Computed values

At the DFT (r2SCAN) level, a Zn atom (bonded to 4 O at 1.87 to 2.05 Å) in low-density amorphous InGaZnO4 (4.75 g/cm³) (pristine structure from quench run 5) (remark: such values missed their lab check; a learned potential made the glass) shows a ⁶⁷Zn quadrupole coupling C_Q (eQV_zz/h) of 26.8 MHz and an asymmetry ηQ of the quadrupole coupling tensor of 0.65.